DFT results

## Tl2Sr2NpO6 [C2/m]
r²SCAN results
magnetic moment: 0.09 μ_B/atom

## Zn2InCr3S8 [R-3m]
r²SCAN results
convex hull distance ΔE_hull: 22 meV atom⁻¹
energy of cohesion: 3.81 eV/atom
density: 4.16 g/cm³

## Hf3AuC [Cmcm]
r²SCAN results
nearest-neighbour Hf–C distance: 2.28 Å
nearest-neighbour Hf–Au distance: 2.84 Å

## Ba3AgZn2 [P4/mmm]
r²SCAN results
remark: metallic, and in good metals electrons carry most of the heat
Pugh's ratio B/G: 1.67
longitudinal wave velocity: 2.82 km s⁻¹
shear wave velocity: 1.63 km s⁻¹
average sound velocity: 1.81 km s⁻¹
θ_D: 166 K
amorphous limit of the lattice thermal conductivity: 0.32 W/(m·K)

## Sr3Au9Sn2 [Immm]
r²SCAN results
bare intraband plasma frequency ħω_p: 4.06 eV
lowest principal unscreened plasma frequency: 3.89 eV
localized surface plasmon resonance quality factor −ε_1/ε_2 at 633 nm: 0.75
fraction of incident sunlight absorbed by an opaque specimen: 33 %
T_lum (film thickness 10 nm): 30 %
width of the hyperbolic region: 0.00 eV

## RbNdBeF6 [P21/m]
r²SCAN results
ΔE_f: -3.86 eV/atom

## BaYNi2P2 [P-3m1]
r²SCAN results
average Ba Bader charge: 1.21 e
average Y Bader charge: 1.80 e
average Ni Bader charge: -0.30 e
average P Bader charge: -1.21 e

## Ba7Ir12B12 [R-3m]
r²SCAN results
closest B–B contact distance: 1.83 Å
nearest-neighbour Ir–B distance: 2.12 Å
nearest-neighbour Ba–Ir distance: 3.11 Å
nearest-neighbour Ba–B distance: 3.14 Å

## V2RhPt3 [Pmm2]
r²SCAN results
remark: metallic, and in good metals electrons carry most of the heat
Pugh's ratio B/G: 2.25
longitudinal wave velocity: 5.11 km s⁻¹
shear wave velocity: 2.70 km s⁻¹
average sound velocity: 3.02 km s⁻¹
θ_D: 370 K
amorphous limit of the lattice thermal conductivity: 0.99 W/(m·K)

## Ba2SrWO6 [Fm-3m]
r2SCAN shifted to the HSE06 gap results
direct absorption onset at α = 10 μm⁻¹: 4.91 eV
direct contribution to the absorption coefficient at 589 nm: 0.00 per μm
theoretical maximum power conversion efficiency of a 0.5 μm thick solar cell from direct absorption: 0.0 %

## K2Mo2O3(O2)4·4H2O [P-1]
r²SCAN results
3p-projected electron count per K site in the occupied bands: 6.0
mean energy of the filled potassium 3p states measured from the valence band edge: -11.60 eV
4d-projected electron count per Mo site in the occupied bands: 3.3
mean energy of the filled molybdenum 4d states measured from the valence band edge: -4.66 eV
2p-projected electron count per O site in the occupied bands: 4.6
mean energy of the filled oxygen 2p states measured from the valence band edge: -3.75 eV

## Eu2NiRhIn4 [Amm2]
r²SCAN results
principal component of the electric field gradient at the nickel site: 2.69 ×10²¹ V/m²
EFG asymmetry parameter η at the Ni site: 0.90
modulus of the nickel nuclear quadrupole coupling e²Qq/h: 10.5 MHz
max. NQR freq. (Ni): 5.94 MHz
principal component of the electric field gradient at the rhodium site: 8.03 ×10²¹ V/m²
EFG asymmetry parameter η at the Rh site: 0.15

## Sr2GdCu2GaO7 [Ima2]
r2SCAN+U results
principal component of the electric field gradient at the strontium site: -3.25 ×10²¹ V/m²
EFG asymmetry parameter η at the Sr site: 0.65
modulus of the strontium nuclear quadrupole coupling e²Qq/h: 24.0 MHz
max. NQR freq. (Sr): 3.86 MHz
principal component of the electric field gradient at the gadolinium site: -6.90 ×10²¹ V/m²
EFG asymmetry parameter η at the Gd site: 0.20

## Ba2YSnO6 [Fm-3m]
r²SCAN results
5p-projected electron count per Ba site in the occupied bands: 5.9
centre of gravity of the occupied Ba 5p states with respect to the Fermi energy: -10.68 eV
4d-projected electron count per Y site in the occupied bands: 1.4
centre of gravity of the occupied Y 4d states with respect to the Fermi energy: -2.06 eV
5s-projected electron count per Sn site in the occupied bands: 0.6
centre of gravity of the occupied Sn 5s states with respect to the Fermi energy: -5.57 eV

## PdPt6B3 [P1]
r²SCAN results
imaginary part of the dielectric constant due to interband transitions at 0.5 eV: 99
imaginary part of the dielectric constant due to interband transitions at 0.75 eV: 62
imaginary part of the dielectric constant due to interband transitions at 1 eV: 42
imaginary part of the dielectric constant due to interband transitions at 1.25 eV: 33
imaginary part of the dielectric constant due to interband transitions at 1.5 eV: 28
imaginary part of the dielectric constant due to interband transitions at 2 eV: 22

## C16H10CdN4O4S2 [P-1]
r2SCAN+rVV10 results
average volume per atom: 10.9 Å³ per atom

## La5AsS4 [I4/mmm]
r2SCAN+rVV10 results
volume-normalised absorption cross-section of a small spherical particle in water over 400–700 nm: 24 μm²/μm³
volume-normalised absorption cross-section of a small spherical particle in water over 700–1350 nm: 26 μm²/μm³

## Ag2Pb3Br8 [C2/m]
r2SCAN+rVV10 results
density: 5.75 g/cm³

## C18H6F10 [P-1]
r2SCAN+rVV10 shifted to the HSE06 gap results
calculated onset energy in excess of the band gap E_g: 0.01 eV
direct absorption onset at α = 10 μm⁻¹: 2.35 eV
direct contribution to the absorption coefficient at 589 nm: 0.00 per μm
theoretical maximum power conversion efficiency of a 0.5 μm thick solar cell from direct absorption: 15.1 %

## InSn2Bi [Pmmn]
HSE results
bandgap calculated with spin–orbit coupling (SOC): 0.00 eV

## Zr2Cu2In [P42/mnm]
r²SCAN results
calculated band gap: 0.00 eV

## CaTi2O5 [Pmmn]
r²SCAN results
Pugh's ratio B/G: 1.53
longitudinal wave velocity: 6.23 km s⁻¹
shear wave velocity: 3.68 km s⁻¹
average sound velocity: 4.08 km s⁻¹
θ_D: 519 K
amorphous limit of the lattice thermal conductivity: 1.4 W/(m·K)

## CaFeGaO4 [Cmcm]
r2SCAN+U results
B_0: 121 GPa

## MnAu6Ge [I4/mmm]
r²SCAN results
magnetic moment: 0.55 μ_B/atom

## Y6Sb2TeSe3 [C2/m]
r2SCAN+rVV10 results
imaginary part of the dielectric constant due to interband transitions at 3 eV: 7.0
imaginary part of the dielectric constant due to interband transitions at 5 eV: 8.0

## Sr2LaPaS6 [R3]
r2SCAN+rVV10 shifted to the HSE06 gap results
n(E ⊥ c) at 589 nm: 2.41
refractive index n in the crystallographic c direction at λ = 589 nm: 2.40

## V12Al3Ge [Pmmm]
r²SCAN results
average V Bader charge: 0.22 e
average Al Bader charge: -0.41 e
average Ge Bader charge: -1.43 e

## Li6FeBr8 [I4/mmm]
r2SCAN+U results
nearest-neighbour Fe–Br distance: 2.65 Å
nearest-neighbour Li–Br distance: 2.74 Å

## Tl4HgCl6 [P4/mnc]
r2SCAN+rVV10 results
avg. Bader vol. (Tl): 28.5 Å3
avg. Bader vol. (Hg): 19.9 Å3
avg. Bader vol. (Cl): 28.6 Å3

## K3Dy3PaS8 [R-3m]
r2SCAN+rVV10 results
average volume per atom: 27.3 Å³ per atom

## Ag6ClF5 [C2/m]
r2SCAN shifted to the HSE06 gap results
n(589 nm) at 46° from c: 2.09
refractive index n at 23° from [100] (λ = 589 nm): 2.10
b-axis refractive index at 589 nm: 2.12

## Pb5MgTi2Nb2O15 [Cm]
r²SCAN results
principal component of the electric field gradient at the magnesium site: 0.66 ×10²¹ V/m²
EFG asymmetry parameter η at the Mg site: 0.52
modulus of the magnesium nuclear quadrupole coupling e²Qq/h: 3.17 MHz
max. NQR freq. (Mg): 0.909 MHz